compound & system & theory & remark & result \\
\hline
clean Si(111) 2×2 adatom reconstruction & band of the symmetric P-H stretch of PH2 bonded to Si (one mode per cell) at the reacting site after the step PH3(g) → PH2* + H* (at an adatom and the nearest rest atom (bare Si and bare Si)), 1.5 nm² cell & GGA-PBEsol & not checked against measurements; the product may have lower forms & infrared intensity (per cell, field normal to the surface) 3.6 km/mol \\
free-standing (111) slab of polar orthorhombic (Pca21) HfO$_2$ with 5 cation layers & polar axis c, with 4 × (O replaced by 2 F) on each face per 45 Å² cell & r2SCAN+rVV10 & the same calculation in HSE06 missed its lab check; the k-mesh can miss a band edge & ionisation energy (from the bulk band edge, polarization's negative face) 9.09 eV \\
α-quartz SiO2(0001) with 9.7 geminal silanols per nm², after replacing 9.7 OH per nm² by Cl & removal of one surface atom as SiCl4(g), 1.44 nm² cell & RPBE//r2SCAN+rVV10 & not checked against measurements; a rebuilt layer, which a real surface needn't reach; an upper bound & removal energy (at the easiest site found, with any ligands taken from the surface) 0.11 eV \\
amorphous Al$_2$O$_3$ bearing 7.2 fluorine atoms per square nanometer & Cl atom (bonded to Cl) of intact adsorbed Cl2, coverage 0.90 per nm² & r2SCAN ΔSCF on r2SCAN+rVV10 geometries & not checked against measurements; one small patch, and a learned potential made the glass; the surface is metastable, as it has a lower form & initial-state part of the Cl 2p3/2 shift (relative to Cl bonded to Cl in gaseous Cl2) 0.83 eV \\